| crystal | space group | system | functional | remark | substitution energy [eV] |
|---|---|---|---|---|---|
| orthorhombic Sn₂InBr₅ | Fmmm, #69 | In-site Zn (Zn_In), 1 in 4 | PBEsol | doubtful: the cell's symmetry or starting geometry may have kept it from a lower structure | 1.9 |
| Hf3TaS7Se | P3m1 | Br substituting for S (site 4 of 7), 1 in 28 | HSE06+D3(BJ) | doubtful: it includes the strain energy of another functional's geometry | -0.5 |
| NiAs-type titanium(II) selenide | P6₃/mmc, #194 | Ti-site Zn (Zn_Ti), 1 in 18 | PBEsol | - | 2.7 |
| trigonal hafnium tungstate (HfW₂O₈) | P3̄m1, #164 | W-site Ta (Ta_W), 1 in 6 | r2SCAN | doubtful | 0.8 |
| hexagonal Mo₃Zn₂O₈ | P6₃mc, #186 | Mo-site Pb (Pb_Mo), 1 in 6 | PBEsol | doubtful: the cells may differ in a second way, such as a distortion that only some of them made, so their differences needn't come from the stated change | 5.1 |
| monoclinic Al₃Ag₂La₂ | C2/m, #12 | Al-site Si (Si_Al) (5-fold site), 1 in 12 | LDA | doubtful: it includes the strain energy of another functional's geometry | -0.2 |
| TiCoGe | P31m | Mo substituting for Ge (next to 3 Co and 6 Ti), 1 in 9 | LDA | doubtful: it includes the strain energy of another functional's geometry | 2.7 |
| tetragonal ordered Sn₀.₈Ge₀.₂Se | I4, #79 | Ge-site Sb (Sb_Ge), 1 in 4 | PBEsol | doubtful | 0.4 |
| trigonal Ga₆P₅As | P31m, #157 | P-site C (C_P) (site 1 of 2), 1 in 15 | mBEEF | doubtful: it includes the strain energy of another functional's geometry | 2.9 |
| hexagonal IrLa | P6₃/mmc, #194 | La-site Ba (Ba_La), 1 in 16 | BEEF-vdW | doubtful: it includes the strain energy of another functional's geometry | 1.6 |
| Ta2TiC3 | P-3m1 | Cl substituting for C (site 4 of 4), 1 in 24 | SCAN+rVV10 | doubtful: it includes the strain energy of another functional's geometry | 2.7 |
| tetragonal Al₈NiSc₂ | P4/mmm, #123 | Sc-site Lu (Lu_Sc), 1 in 8 | PBEsol | - | 0.2 |
| rhombohedral Bi₄Rh₂Mg | R3̄m, #166 | Mg-site Pb (Pb_Mg), 1 in 4 | PBEsol | - | 0.8 |
| orthorhombic diantimony tritelluride (Sb₂Te₃) | Fdd2, #43 | Sb-site Sn (Sn_Sb), 1 in 12 | LDA | doubtful: it includes the strain energy of another functional's geometry | -0.1 |
| monoclinic Ga₄CaO₇ | C2/c, #15 | Ga-site Ti (Ti_Ga) (site 2 of 2), 1 in 8 | SOGGA11 | doubtful: it includes the strain energy of another functional's geometry | -1.6 |
| triclinic Y₆P₃TeSe₂ | P1̄, #2 | P-site As (As_P) (site 2 of 2), 1 in 9 | PBEsol | - | 0.3 |
| monoclinic Pd₃PtSb | C2/m, #12 | Pd-site Ag (Ag_Pd) (next to 6 Pd, 1 Pt and 5 Sb), 1 in 18 | BEEF-vdW | doubtful: it includes the strain energy of another functional's geometry | 0.6 |
| triclinic Nb₂Cu₃O₈ | P1̄, #2 | Nb-site Mo (Mo_Nb), 1 in 4 | HSE06 | not the ground state; doubtful: it includes the strain energy of another functional's geometry | 3.3 |
| tetragonal PdPtSi | P4/nmm, #129 | Si-site In (In_Si), 1 in 8 | r2SCAN | - | 0.4 |
| monoclinic ordered GaP₀.₅As₀.₅ | Pm, #6 | P-site Sn (Sn_P) (site 1 of 4), 1 in 8 | HSE06 | doubtful: it includes the strain energy of another functional's geometry | 2.2 |
| monoclinic Sc₅As₄Se | C2/m, #12 | As-site Sb (Sb_As) (site 2 of 2), 1 in 12 | PBEsol | - | 1.2 |
| rhombohedral CdPbSeTe | R3m, #160 | Te-site As (As_Te), 1 in 7 | HSE06 | doubtful: it includes the strain energy of another functional's geometry | 2.1 |
| orthorhombic zirconium pentatelluride (ZrTe₅) | Cmcm, #63 | Zr-site Co (Co_Zr), 1 in 6 | r2SCAN | doubtful: it includes the strain energy of another functional's geometry | 4.7 |
| tetragonal TaRb₂SCl₅ | I4mm, #107 | S-site Sb (Sb_S), 1 in 4 | r²SCAN-L | doubtful: it includes the strain energy of another functional's geometry | 3.7 |
| rhombohedral K₃B₆O₁₀Br | R3m, #160 | K-site Sr (Sr_K), 1 in 6 | BLYP | doubtful: it includes the strain energy of another functional's geometry | 1.0 |
| skutterudite Pt₄ThGe₁₂ | - | Pt-site Au (Au_Pt), 1 in 8 | r2SCAN | - | 1.1 |
| trigonal manganese ditelluride (MnTe₂) | P3̄m1, #164 | Mn-site Al (Al_Mn), 1 in 9 | r2SCAN | doubtful: it includes the strain energy of another functional's geometry | 0.4 |
| cinnabar-type mercury(II) selenide | - | Hg-site Na (Na_Hg), 1 in 12 | r²SCAN+rVV10 | - | -0.7 |
| tetragonal lead diselenide (PbSe₂) | I4/mcm, #140 | Pb-site Zr (Zr_Pb), 1 in 8 | PBEsol+SOC | doubtful: it includes the strain energy of another functional's geometry | -2.0 |
| 5H-AlCaSi | - | Ca-site Cd (Cd_Ca) (site 3 of 3), 1 in 15 | BLYP | doubtful: it includes the strain energy of another functional's geometry | 2.0 |
| orthorhombic Sn₄TiPd₃La₂ | C222, #21 | Sn-site In (In_Sn) (site 2 of 3), 1 in 12 | SevenNet-0 (machine-learned potential) | - | 0.2 |
| In3SbTe2 | C2/m | Cl substituting for Te, 1 in 10 | PET-OMat-S (machine-learned potential) | - | -1.2 |